MgCoSnO4 (#74) by HSE -> computed band gap 3.1 eV
Zn4Be6Ge3Si7N20 (#6) by HSE -> computed band gap 4.7 eV
Ba5BeTa24O66 (P3) by HSE -> computed band gap 4.9 eV
LaTh3C4 (#8) by r2SCAN+rVV10 -> computed band gap 0.0 eV
Ta2Os5Ga2 (#63) by r²SCAN -> computed band gap 0.0 eV
LiBiSe2 (#166) by HSE06 with spin-orbit coupling -> computed band gap 0.8 eV
NaInTe2 (#140) by HSE -> computed band gap 1.3 eV
KZr4Cu2Si4P2Se2F (#139) by r2SCAN+rVV10 -> computed band gap 0.0 eV
Ca4ScGa3O10 (#14) by HSE -> computed band gap 4.2 eV
NbTe2 (#167) by rev-vdW-DF2 -> computed band gap 0.0 eV; vs expt.: NbTe2 (phase not stated): band gap 0 eV (metallic, no gap)
BaZn4S5 (#198) by r2SCAN+rVV10 -> computed band gap 2.5 eV
Co2NiSi6 (#71) by r²SCAN -> computed band gap 0.0 eV
γ-Bi2MoO6 by G0W0 with spin-orbit coupling -> computed band gap 3.6 eV; vs expt.: optical gap 2.7 eV (γ)
Li7AlNb2O10 (P-1) by HSE -> computed band gap 5.6 eV
CaCdZn2F8 (I-4) by HSE -> computed band gap 6.6 eV
Ba8Sn3Sb4O24 (#65) by HSE -> computed band gap 2.0 eV
Pb4Zr3TiO12 (#107) by HSE -> computed band gap 3.3 eV
TiCoGa4Al (#123) by r²SCAN -> computed band gap 0.0 eV
orthorhombic BeSiN2 (#33) by r²SCAN -> computed band gap 5.8 eV
LiCu2TaSe4 (#111) by DD-r2SCANH with spin-orbit coupling -> computed band gap 2.9 eV
yellow-phase RbSnI3 (Pnma) by G0W0 with spin-orbit coupling -> computed band gap 1.7 eV
Ba5SrPb2Ti3SnO18 (P1) by G0W0 with spin-orbit coupling -> computed band gap 2.3 eV
InGa5(OH)6F12 (#147) by HSE -> computed band gap 5.4 eV
SrSn3Nb8O24 (#1) by r²SCAN -> computed band gap 2.2 eV